Computed values

formula	case	theory	remark	result
defect complex V_In + 3 H near the heterointerface of an amorphous HfO2 film on amorphous In3GaZn2O8	3.2 Å deep in a-In3GaZn2O8, measured from interface 1	HSE06 hybrid DFT	one site in one model; includes a wider rearrangement of the stack; a broken-symmetry spin state; not checked against measurements	total binding energy with respect to 3 isolated H atoms (positive = stable), with the charge state held at +2 13.31 eV; binding energy of 3 H relative to free atoms (positive = bound), with the Fermi level at the valence band maximum of amorphous In3GaZn2O8 13.31 eV
Ga vacancy with added 3 H near the interface of amorphous SiO2 on amorphous InGaZnO4 (model 2)	2.4 Å deep in a-InGaZnO4, measured from interface 1	HSE06 hybrid DFT	one site in one model; includes a wider rearrangement of the stack; not checked against measurements	total binding energy with respect to 3 isolated H atoms (positive = stable), with the charge state held at +1 11.12 eV; E_bind(3 H) referenced to free atoms, positive for binding, at EF = midgap of a-InGaZnO4 12.44 eV